First-principles data

DFT (PBEsol) run on orthorhombic CsCdZn3As3 [Pmm2], neutral arsenic vacancy (next to 2 Cd and 2 Zn), 32-atom host supercell (remark: doubtful: the moment doesn't fit the electron count, so bands are partly filled on this k-mesh) finished: calculated HOMO-LUMO gap = 0.000 eV
MACE-MPA-0 (machine-learned potential) run on trigonal La3P2S(11-20) surface [P-3m1], 6.3 Å thin film finished: surface energy = 1.16 J/m²